At the ωB97M-V without VV10//ωB97X-D3(BJ) level, gaseous TiClI (name: chloroiodotitanium) shows a dipole moment of 0.09 D.
At the LAK on r²SCAN geometries level, an O atom (bonded to 3 In; 2.70 Å from the defect) at an O vacancy holding two H (charge 0; as two H on metals; the missing O was bonded to 3 In and 1 Zn; nearest metals In at 2.1 Å, Zn at 2.3 Å, In at 2.5 Å, In at 2.6 Å and Zn at 3.4 Å) in amorphous InGaZnO_x (In/Ga/Zn molar ratio 1/1/2) (remark: such values missed their lab check; a learned potential made the glass; includes a lasting rearrangement of the glass) shows a C_Q(¹⁷O) of 1.96 MHz.
At the r2SCAN meta-GGA level, GaN (P63mc, No. 186) (wurtzite-type, uniaxial deformation normal to (10-10) without Poisson relaxation) shows an interatomic distance of the most elongated Ga-N neighbor pair at 15% strain in tension of 2.191 angstrom, an interatomic distance of the most elongated Ga-N neighbor pair at 16.2% strain in tension of 2.233 angstrom, an interatomic distance of the most elongated Ga-N neighbor pair at 18% strain in tension of 2.311 angstrom and an interatomic distance of the most elongated Ga-N neighbor pair at 21% strain in tension of 2.560 angstrom.
At the B3LYP-D4/C-PCM level, the second transition state in the aqueous cleavage of the In-O bond of In(OH)2(H2O)-OIn(OH)2(H2O) (a cluster model of In2O3) by H2O2 (keeping its O-O bond) (3 further explicit waters, etchant at 1 mol/L, a path on which the metal first binds the new group; at this point: 2 H transfers) shows an In-O bond distance (bond to the leaving group) of 2.174 angstrom and a modulus of the imaginary frequency ωi of 1194 cm⁻¹.
According to PBEsol + transition-state theory with r²SCAN vibrations, V_Si on the Ir/Si-terminated (010) surface of MnP-type IrSi (unreconstructed) (remark: the same calculation in r2SCAN missed its lab check on pure metals' adatoms; the perfect crystal would probably distort at 0 K; a lower path may exist; this ideal face wouldn't be stable in equilibrium; the crystal distorts easily, so it may depend on the cell) has a log10 of the defect diffusivity perpendicular to [100] in cm²/s at 300 °C of -13.2.
At the r²SCAN+rVV10 level, Hf0.5Zr0.5O2, antipolar o-phase (Pbca), Al on 6.25% of cation sites, 1.56% of O sites vacant for charge compensation and another 3.12% of O sites vacant without compensation (unstressed, disorder represented by a single Hf15Zr15Al2O61 quasirandom cell) shows an effective coordination number of oxygen of 3.3 and an average first-shell bond length of O of 2.114 angstrom.
According to scalar-relativistic CCSD(T), the Al + Ar system (two neutral atoms in free space) (lowest-lying state found, measured from the free-atom dissociation limit) (remark: not checked against measurements) has an interaction energy at a separation of 0.45 Å of 827.4 eV, an interaction energy at a separation of 0.5 Å of 611.7 eV, an interaction energy at a separation of 0.6 Å of 356.2 eV, an interaction energy at a separation of 0.7 Å of 224.8 eV, an interaction energy at a separation of 0.8 Å of 151.7 eV and an interaction energy at a separation of 0.9 Å of 106.8 eV.
According to DFT (PBEsol), a Ti substitutional in Si (charge-neutral) (remark: from a small supercell, whose images affect the defect strongly) has a d_Ti–Si (4 nearest Si) of 2.49 angstrom and a Ti–Si stretching force constant for the 4 nearest Si neighbors of 7.7 eV/Å².
At the PBE0-D3(BJ) level, gaseous Ru(iPr-fmd)3 (iPr-fmd: N,N'-diisopropylformamidinato) shows a d(Ru-N), centre to ligand of 2.084 angstrom, an IAO net atomic charge on the central ruthenium atom of 1.01 e and a Q_Bader of the central Ru of 1.41 e.
At the harmonic transition-state theory on RPBE//rev-vdW-DF2 level, the reaction COOH* → CO* + OH* on Ru(0001) shows a log10 of the forward rate coefficient in s⁻¹ at 200 °C of 9.4, a log10 of the forward rate coefficient in s⁻¹ at 300 °C of 10.2, a log10 of the forward rate coefficient in s⁻¹ at 400 °C of 10.7 and a log10 of the reverse rate constant in s⁻¹ at 300 °C, per site at unit coverages of 1.9.
According to PBE0-D3(BJ)//ωB97X-D3(BJ), the gas-phase dissociation VO(OMe)3 → V(OMe)3 + O (remark: not checked against measurements) has a 0 K bond dissociation energy of 5.90 eV.
At the PBE0-D3(BJ) on r²SCAN+rVV10 geometries level, one H2O molecule in glassy SiO2 (remark: the same calculation in r2SCAN+rVV10 missed its lab check on average over such films; a learned potential made the glass; in some cells what the saddle joins is unconfirmed, or the barrier is only a lower bound for its path, or the gas only turns or shifts at the saddle, or one of the path's saddles is unconfirmed, so the barrier may be too low, or the top is approximate, as no saddle converged, or a lower path may be missing) shows a median activation energy of permeability for 5 model cells (peak of the lowest-barrier path across the glass, gas-phase reference) of 0.21 eV and a median migration energy Em of 5 model cells (deepest site to the peak of the lowest-barrier path across the glass) of 0.60 eV.
At the r2SCAN meta-GGA level, an O atom (bonded to 1 In and 2 Ga; 2.68 Å from the defect) at interstitial H (charge -1; as a hydroxyl; nearest metals Zn at 2.4 Å, In at 2.7 Å, In at 2.8 Å, Ga at 2.9 Å and In at 3.1 Å) in amorphous InGaZnO_x (In/Ga/Zn molar ratio 2/2/1) (remark: not checked against measurements; a learned potential made the glass; metals trap two of the electrons, and in HSE06 such forms are almost never as stable as charge +1; without the cell's charged background, about 0.2 eV higher per unit of positive charge; with the core hole its sign may differ) shows an initial-state ΔBE(O 1s) vs. the O mean in the defect-free film of -0.28 eV and a change in the atom's initial-state O 1s binding energy on introducing the defect of -0.10 eV.
At the TASK on r²SCAN+rVV10 geometries level, the Pt(111)/wz-Al0.67Sc0.33N(0001)/Pt(111) heterostructure under short-circuit conditions (8 cation planes thick, ordered alloy with zigzag chains of the rarer cation, fcc Pt strained to fit the film, abrupt single-domain model, with 1/3 N removed and 1/3 O added for each outermost cation at its top interface, polarized toward the top interface) (remark: the same calculation in HSE06 missed its lab check) shows an n-type Schottky barrier with polarisation pointing away from the interface of 2.28 eV, an EC − EF at the interface that the polarisation points towards of 1.89 eV, a Schottky barrier for holes ΦBp (P away from the contact) of 1.58 eV and a hole Schottky barrier height with polarization pointing toward the interface of 1.98 eV.
According to DD-RSH-CAM, Ce replacing Ti in anatase (TiO2) has a Ce–O nearest-neighbour bond length for charge 0 of 2.13 angstrom and an off-center displacement of Ce (charge state 0) of 0.00 angstrom.
At the HSE06 on r²SCAN geometries level, a Ga atom (bonded to 4 O; 3.53 Å from the defect) at an O vacancy (charge 0; the missing O was bonded to 2 In, 1 Ga and 1 Zn; nearest metals Ga at 1.7 Å, Zn at 1.7 Å, In at 2.5 Å, In at 3.0 Å and Ga at 3.5 Å) in amorphous InGaZnO_x (In/Ga/Zn molar ratio 5/1/3) (remark: such values missed their lab check; a learned potential made the glass) shows a quadrupole interaction constant C_Q of the ⁷¹Ga nucleus of -20.5 MHz.
At the r²SCAN+rVV10//rev-vdW-DF2 level, the reaction AlH2(acac)* → AlH2* + acac* on Al-terminated θ-CuAl2(001) (acac: acetylacetonate) (remark: the same calculation in rev-vdW-DF2 missed its lab check; DFT didn't follow the whole path) shows an Ea,app (from the gas-phase reactant) of -1.42 eV.
At the scalar-relativistic MP2 level, the F + Mn system (two neutral atoms in free space) (lowest electronic state obtained, classical binary collision, repulsive part of the potential only, energy in the centre-of-mass frame) (remark: not checked against measurements) shows a momentum-transfer cross section at 100 eV of 2.18 Å², a momentum-transfer cross section at 300 eV of 1.23 Å², a momentum-transfer cross section at 1000 eV of 0.618 Å² and a momentum-transfer cross section at 3000 eV of 0.271 Å².
According to optB88-vdW//rev-vdW-DF2, SiHF2(ads) → SiHF(ads) + F(ads) on Si-terminated NiSi2(111) (remark: the same calculation in rev-vdW-DF2 missed its lab check) has an activation energy from the adsorbed reactant of 0.97 eV.
At the ωB97X-D3(BJ) level, gaseous NiF(acac) (name: (acetylacetonato)fluoronickel) shows a zero-point energy of 3.143 eV.
According to RPBE//rev-vdW-DF2, Ti(HBr)(NH2) adsorbed on N/Ti-terminated TiN(100) (remark: the same calculation in rev-vdW-DF2 missed its lab check; some starts fell apart, so it may be short-lived) has a ΔEf [Ti(s), HBr(g), NH3(g), H2(g) reference] of 0.59 eV.
According to r²SCAN+rVV10//rev-vdW-DF2, the ligand dissociation step IrO(Me-amd)(ad) → IrO(ad) + Me-amd(ad) on iridium (111) (Me-amd: N,N'-dimethylacetamidinate) (remark: this method puts whole depositions too far uphill) has a reaction energy for separately adsorbed reactants and products of -0.45 eV.
At the r²SCAN+rVV10 level, rock salt Al0.67Sc0.33N with compensating vacancies on 2.08% of the cation sites and compensating vacancies on 2.08% of the N sites (unstressed, disorder represented by a single Al31Sc16N47 quasirandom cell) (remark: this method missed its lab check) shows a relative energy with respect to the wurtzite phase of 60.8 meV per formula unit.
According to HSE06 hybrid DFT, H at an interstitial site paired with H at an interstitial site in h-BN (P63/mmc, No. 194) (at the measured lattice, charge 0, nearly C2h symmetry, local vibrational mode: the only one, mainly a stretch of H-H) has a harmonic wavenumber of 4477 cm⁻¹.